LiGaGe (space group F-43m) by GGA-PBEsol → bulk modulus 55 GPa
B3 beryllium selenide, at 5 GPa by GGA-PBEsol → bulk modulus 99 GPa [measured: BeSe (zincblende, F-43m) at ambient pressure: bulk modulus 92 GPa]
ordered Al0.5In0.5P (space group P-4m2) by GGA-PBE → bulk modulus 71 GPa
Ta2NbC3 (space group I4/mmm) by GGA-PBEsol → bulk modulus 336 GPa
InAlN2 (space group R3m) by GGA-PBEsol → bulk modulus 162 GPa
ordered Sc0.5In0.5N (space group R-3m) by MACE-MPA-0 (machine-learned potential) → bulk modulus 158 GPa
silver hydrogen fluoride (space group R-3m) by GGA-PBEsol → bulk modulus 46 GPa
Ca2AsCl (space group R-3m) by PET-OMAD-S (machine-learned potential) → bulk modulus 36 GPa